With r2SCAN+rVV10, we obtain for wurtzite Al0.67Sc0.33N with Hf on 8.33% of the cation sites and C on 8.33% of the anion sites (stress-free, one quasi-random Al28Sc16Hf4C4N44 cell) (remark: this method missed its lab check) an electromechanical coupling coefficient k_t² of 25.8 %. With HSE06 hybrid DFT, we obtain for wurtzite AlN with Sr on 25% of the cation sites and Ge on 25% of the cation sites (stress-free, one quasi-random Al24Sr12Ge12N48 cell) (remark: the same calculation in r2SCAN+rVV10 missed its lab check) an electromechanical coupling coefficient k_t² of 1.4 %.